Computed values

crystal; case; method; remark; change in apparent activation energy relative to the clean surface, both measured from the gas phase [eV]
CH3OH* → CH2OH* + H* on Ru(0001) with 0.6 p-cymene molecules per nm² preadsorbed; 1.59 nm² cell, cymene: p-cymene; RPBE//rev-vdW-DF2; the clean surface's cell may differ in width; 0.11
the reaction HCOOH* → HCO* + OH* on Rh(111) precovered with 1.3 hfac per nm²; 1.57 nm² cell, hfac: hexafluoroacetylacetonate; optB88-vdW//rev-vdW-DF2; "the same calculation in rev-vdW-DF2 missed its lab check on clean surfaces' barriers; the barrier may be too high, as the path starts above the reactants' lowest state; the clean surface's value is doubtful; the clean surface's cell may differ in width"; -0.11